First-principles data

According to MACE-MPA-0 (machine-learned potential), SnCSi6 (space group P-42m) has a volume of 18.8 Å³/atom.

According to DFT-PBEsol, AuAlZr2O6 (space group Pmm2) (at 5 GPa) has a volume of 12.7 Å³/atom.